{"formula": "Ru (substrate)/Co2/Pt1 (cap) strained by +0.5%", "xc": "PBEsol", "strain energy E_strain of the magnet/cap stack [J m⁻²]": 1.26}